TASK run on S-on-O substitution near the interface between an amorphous HfO2 overlayer and a WS2 monolayer, 3-coordinated site (all Hf) in amorphous HfO2, 6.0 Å away from interface 1 (remark: one site in one model; one charge is only metastable; the same calculation in HSE06 missed its lab check) finished: thermodynamic charge transition level ε(+1/0) relative to the valence band maximum of monolayer WS2 = -0.31 eV